First-principles data

* HfTaNb₂N₄ (hafnium tantalum niobium nitride) [P4mm, #99]: OFR2 mean atomic volume 11 Å³ per atom
* Mg₅ZnO₆ (magnesium zinc oxide) [R32, #155]: r2SCAN meta-GGA mean atomic volume 11 Å³ per atom